Simulation summary

Q: What does DFT (r2SCAN) give for NaAgGaAlO₄ (C2)?
A: The mean electron effective mass is 0.37 electron masses.

Task: estimate the hybrid DFT (HSE06) result for ordered Rb₀.₅K₂Li₀.₅As (R3̄m).
Answer: mean electron effective mass 0.17 electron masses

Q: What does rev-vdW-DF2 give for La₃InTe₆ (R3m)?
A: The mean electron effective mass is 0.41 electron masses.

Task: estimate the HLE16 result for LiNbO3-type MgTiO3 (R3c) (+2% biaxial strain in the (0001) plane, other dimensions held) (remark: doubtful).
Answer: mean electron effective mass 2.47 electron masses

Task: estimate the vdW-DF2 result for ordered In₀.₂₅Al₀.₇₅As₀.₅P₀.₅ (Pm) (constrained to the GaAl₃As₂P₂ lattice).
Answer: mean electron effective mass 0.34 electron masses

Q: What does DFT (r2SCAN) give for CsTlCu₂F₄ (I222)?
A: The mean electron effective mass is 1.25 electron masses.

Task: estimate the HSE06+D3(BJ) result for C₂H₄Bi₄ (Cc).
Answer: mean electron effective mass 0.45 electron masses

Task: estimate the DFT (r2SCAN) result for ordered PbHf₀.₅Zr₀.₅O₃ (P4/mmm) (constrained to the Pb₂HfTiO₆ lattice).
Answer: mean electron effective mass 0.27 electron masses

Task: estimate the PBEsol+D4 result for C3H3BrO2 (Cmc21) (at 4 GPa) (remark: doubtful).
Answer: mean electron effective mass 3.85 electron masses

Q: What does DFT-PBEsol give for AuAsO₂ (C2/m)?
A: The mean electron effective mass is 0.38 electron masses.

Q: What does DFT-PBEsol give for Cs2ScI5 (P4/mmm) (-1.5% uniaxial strain along [001]) (remark: doubtful)?
A: The mean electron effective mass is 2.19 electron masses.

Task: estimate the DFT (r2SCAN) result for Al6As5Sb (P3m1).
Answer: mean electron effective mass 0.32 electron masses